Simulation summary

1. CoGa, (110)-oriented film, slab thickness of about 12 Å: PBEsol work function 4.9 eV
2. trigonal CdZnSeTe (#156), (11-20) surface plane, film thickness 6.5 Å: PET-OMat-S (machine-learned potential) γ<sub>surf</sub> 0.1 J/m2
3. orthorhombic YScAl<sub>3</sub>N<sub>5</sub> (#44): PBEsol (remark: doubtful: the cell and its end members may not have kept one structure) energy of mixing ΔE<sub>mix</sub> (reference states: YSc<sub>4</sub>N<sub>5</sub> and YAl<sub>4</sub>N<sub>5</sub>, both in space group Immm) 71.58 meV atom⁻¹
4. orthorhombic InGa<sub>3</sub>As<sub>4</sub> (#38), neutral missing In atom, supercell size: 32 atoms, reference: pure elements: PBE+D3(BJ) (remark: doubtful: it includes the strain energy of another functional's geometry) defect formation enthalpy ΔH<sub>f</sub> 2.6 eV
5. cubic BeCo<sub>2</sub>Si (#225): PBEsol mean atomic volume 9 A^3/atom
6. B19 WIr (#51), (1 0 0) surface plane, film thickness 13.3 Å: LDA work function 4.8 eV
7. orthorhombic Ni<sub>2</sub>GeSi (#26): r²SCAN+rVV10 (remark: doubtful: it includes the strain energy of another functional's geometry) E<sub>f</sub> -0.4 eV atom⁻¹
8. trigonal GaAlN<sub>2</sub> (#156), (11-20) surface plane, film thickness 7.9 Å: PBE VBM depth below vacuum 5.7 eV
9. rhombohedral NiFe (#166), (11-20) surface plane, film thickness 6.2 Å: PBEsol net magnetization 1.7 μB per atom
10. monoclinic Nb<sub>2</sub>Mo<sub>3</sub> (#12), (0 0 1) surface plane, film thickness 13.7 Å: r2SCAN average nearest-neighbor distance ⟨d<sub>NN</sub>⟩ 2.665 Å, film thickness (nucleus to nucleus) 12.84 Å, minimum distance between any two atoms 2.534 Å
11. rhombohedral silver bifluoride (#166), (11-20) surface plane, film thickness 9.3 Å: PBEsol EA 4.1 eV
12. orthorhombic TaNb<sub>2</sub>WO<sub>8</sub> (#35): PBEsol lattice constant a 6.944 Å, lattice parameter b 6.974 Å, c lattice constant 5.707 Å, volumetric mass density 8.153 g/cm3, average nearest-neighbor distance ⟨d<sub>NN</sub>⟩ 2.001 Å, minimum distance between any two atoms 1.960 Å
13. NiZrP2 (P4/nmm): SevenNet-l3i5 (machine-learned potential) mean atomic volume 15 A^3/atom
14. monoclinic Pb<sub>5</sub>S<sub>4</sub>Se (#12), (1 0 0) surface plane, film thickness 18.5 Å: PBE γ<sub>surf</sub> 0.4 J/m2
15. trigonal rubidium hexafluorostannate (#147), neutral missing Rb atom, supercell size: 27 atoms, reference: pure elements: PBE+D3 (remark: doubtful: it includes the strain energy of another functional's geometry) defect formation enthalpy ΔH<sub>f</sub> 7.4 eV
16. CoAg (P-6m2), (11-20) surface, 8.0 Å film: PBEsol density of states within about 0.2 eV of the Fermi energy 1.085 states/eV per atom, spin polarisation of the electronic states near the Fermi level -66.79 %, maximum site-projected spin moment 1.829 μ_B
17. layered perovskite KLaTiO<sub>4</sub>, (1 0 0) surface plane, film thickness 3.8 Å: LDA VBM depth below vacuum 5.6 eV
18. tetragonal Hg<sub>4</sub>STe<sub>3</sub> (#121), S-site I, 1 out of 4: r2SCAN (remark: doubtful) substitution energy -0.1 eV
19. orthorhombic Fe<sub>3</sub>Co<sub>5</sub> (#38): PBE (remark: doubtful: it includes the strain energy of another functional's geometry) E<sub>f</sub> 0.1 eV atom⁻¹
20. cubic ZrCo<sub>2</sub> (#227), neutral missing Co atom, 24-site supercell: PBEsol mean outward relaxation of the nearest neighbours around the defect 0.002 Å, displacement d<sub>max</sub> of the most displaced host atom 0.025 Å
21. BeGeAs2 (R3m), (11-20) surface, 3.8 Å film: rev-vdW-DF2 (remark: doubtful: it includes the strain energy of another functional's geometry) γ<sub>surf</sub> 0.8 J/m2
22. trigonal Cd<sub>4</sub>SeTe<sub>3</sub> (#156), Te-site S (site 1 of 3), 1 out of 12: PET-OMat-S+D3(BJ) (machine-learned potential) substitution energy -0.5 eV
23. rhombohedral BiSbSe<sub>2</sub>Te (#160), 2D sheet, 2L: r²SCAN+rVV10 EA 4.7 eV
24. KCO2 (Pbam), (010) surface, 16.6 Å film: PBEsol (remark: doubtful: it includes the strain energy of another functional's geometry) γ<sub>surf</sub> 1.5 J/m2
25. alpha-quartz germania (#154), (0001) surface plane, film thickness 9.5 Å: r2SCAN VBM depth below vacuum 8.6 eV
26. trigonal MgZnSSe (#156), (11-20) surface plane, film thickness 12.1 Å: r2SCAN EA 3.3 eV
27. trigonal molybdenum phosphide (#156), neutral antisite Mo on the P sublattice, biaxially strained by +2.4% in the (0001) plane, cell of 36 atoms: PBEsol mean outward relaxation of the nearest neighbours around the defect 0.116 Å, displacement d<sub>max</sub> of the most displaced host atom 0.288 Å
28. monoclinic SnGeSi<sub>4</sub>N<sub>8</sub> (#6), N-site S (site 4 of 8), dopant: S, 12.5%: PBEsol average nearest-neighbor distance at the 3-coordinate dopant site 2.426 Å, relative change in volume per atom 13.96 %
29. monoclinic LiCoF<sub>4</sub> (#14), (0 1 0) surface plane, film thickness 9.6 Å: PBE+U (remark: not the ground state) net magnetization 0.7 μB per atom
30. tetragonal sodium carbide (#142), (1 1 0) surface plane, film thickness 7.1 Å: PBEsol average nearest-neighbor distance ⟨d<sub>NN</sub>⟩ 1.887 Å, film thickness (nucleus to nucleus) 5.710 Å, minimum distance between any two atoms 1.261 Å
31. monoclinic NaLiNb<sub>2</sub>Br<sub>12</sub> (#7), 2D sheet, 2L: LDA computed bandgap 1.3 eV
32. tetragonal zinc iodide (#137), 2D sheet, 3L: r²SCAN+D3(BJ) average nearest-neighbor distance ⟨d<sub>NN</sub>⟩ 2.623 Å, thickness between the outermost atoms 15.77 Å, average interlayer distance d 6.279 Å